Calculated properties

* AgIrNd2 in No. 11, wavelength: 350, thickness: 10: PBEsol, for the best-conducting or the mean polarisation (remark: above a zero of ε1 at 1.57 eV that is too damped to count) energy of the lowest plasmon for the best-conducting or the mean polarisation 12.00 eV
* LiGeSbTe3 in P3m1: r²SCAN volume 28 Å³ per atom